First-principles data

transition-state theory on r2SCAN+rVV10 run on a-SiO2 with an OH site density of 4.1 sites/nm², bis(ethylcyclopentadienyl)ruthenium adsorbed on a full inhibitor layer of (diethylamino)trimethylsilane (bound by SiMe3(NEt2) + H* → SiC3H9* + C4H11N; 2.8 per nm²), cell footprint 1.45 nm² (remark: not checked against measurements; one patch of a glass that a learned potential made; the slab has a lower form; with estimated vibrations) finished: log10 of the rate constant for non-dissociative desorption in s⁻¹ at 150 °C = 12.3
transition-state theory on r2SCAN+rVV10 run on clean tungsten (110) surface, tetrakis(ethylmethylamido)hafnium adsorbed on a full inhibitor layer of 3-hexyne (bound by hexyne → C6H9* + ½ H2; 3.4 per nm²), cell footprint 1.48 nm² (remark: not checked against measurements; with estimated vibrations) finished: log10 of the rate constant for non-dissociative desorption in s⁻¹ at 150 °C = 11.7
transition-state theory on rev-vdW-DF2//r2SCAN+rVV10 run on a-Si3N4 with an areal density of 4.3 per nm² for NH2 and 4.3 per nm² for NH, (cyclopentadienyl)tris(dimethylamido)hafnium adsorbed on a full inhibitor layer of benzenethiol (bound by PhSH + NH2* → C6H5S* + NH3; 3.4 per nm²), cell footprint 1.16 nm² (remark: not checked against measurements; one patch of a glass that a learned potential made; the slab has a lower form; with estimated vibrations) finished: log10 of the rate constant for non-dissociative desorption in s⁻¹ at 150 °C = 12.5
transition-state theory on optB88-vdW//r2SCAN+rVV10 run on bare Ru(0001), (1-ethyl-1,4-cyclohexadiene)(ethylbenzene)ruthenium adsorbed on a full inhibitor layer of acetic acid (bound by AcOH → C2H3O2* + ½ H2; 7.6 per nm²), less one molecule per cell,, 1.57 nm² cell (remark: not checked against measurements; with estimated vibrations) finished: log10 of the rate constant for non-dissociative desorption in s⁻¹ at 150 °C = 10.9, log10 of the rate constant for non-dissociative desorption in s⁻¹ at 250 °C = 12.5